r2SCAN meta-GGA run on NaCuMgSnSe4 in I-4 finished: lowest zone-center optical phonon frequency (negative if imaginary) = 52.35 cm-1
HSE06 hybrid DFT run on Pb2AlTaO6 in #225, under an applied pressure of 3 GPa finished: mean atomic volume = 11.9 A^3/atom